DFT results

| compound | case | method | result |
|---|---|---|---|
| gaseous BCl2(NEtMe) | name: dichloro(ethylmethylamino)borane | ωB97M-V//ωB97X-D3(BJ) | N 2p character of the orbital vacated on vertical ionization 58 %; Cl 3p character of the orbital vacated on vertical ionization 15 %; H 1s character of the orbital vacated on vertical ionization 11 %; C 2p character of the orbital vacated on vertical ionization 10 %; B 2p character of the orbital vacated on vertical ionization 4 %; hole-orbital RMS radius (vertical ionisation) 1.8 Å |
| gaseous SiF3(NiPr2) | name: (diisopropylamino)trifluorosilane | ωB97M-V//ωB97X-D3(BJ) | N 2p character of the orbital vacated on vertical ionization 68 %; C 2p character of the orbital vacated on vertical ionization 18 %; hole-orbital RMS radius (vertical ionisation) 1.6 Å |
| gaseous Hf(NMe2)3(OH) | name: tris(dimethylamido)(hydroxo)hafnium | ωB97M-V//ωB97X-D3(BJ) | N 2p character of the orbital vacated on vertical ionization 69 %; H 1s character of the orbital vacated on vertical ionization 18 %; Hf 5d character of the orbital vacated on vertical ionization 7 %; hole-orbital RMS radius (vertical ionisation) 1.6 Å |
| gaseous TaF4(NH2) | name: amidotetrafluorotantalum | ωB97M-V//ωB97X-D3(BJ) | N 2p character of the orbital vacated on vertical ionization 84 %; Ta 5d character of the orbital vacated on vertical ionization 8 %; F 2p character of the orbital vacated on vertical ionization 6 %; hole-orbital RMS radius (vertical ionisation) 1.3 Å |